Calculated properties

crystal, system, theory, remark, "Et − Ev (+3/+2), a-La2O3 [eV]"
defect complex of an oxygen vacancy and an added hydrogen atom near the a-La2O3/a-SiO2 heterointerface, 6.1 Å into the a-La2O3 from interface 1, HSE06, one site in one model; a metastable level; the passivant doesn't stay bonded at the defect; its depth differs with its charge; this method missed its lab check, 3.37